Simulation summary

Crystal & System & Method & Remark & ⁷¹Ga quadrupolar coupling constant C_Q [MHz] & Quadrupolar asymmetry \\
\hline
amorphous InGaZnO4 of low density (5.24 g/cm³) & Ga atom (bonded to 4 O; 3.22 Å from the defect) at an O vacancy holding two H (charge 0; as two H on metals; the missing O was bonded to 2 In and 2 Zn; nearest metals In at 1.9 Å, In at 2.2 Å, Zn at 2.3 Å, Zn at 2.3 Å and Ga at 3.4 Å) & DFT (r2SCAN) & such values missed their lab check; a learned potential made the glass & 26.0 & 0.60 \\